First-principles data

With HSE06, we obtain for a substitutional W dopant in Si-I (q = -1, 1 unpaired spin) (remark: from a small supercell, whose images affect the defect strongly) a W–Si distance to the 4 nearest Si neighbors of 2.40 Å.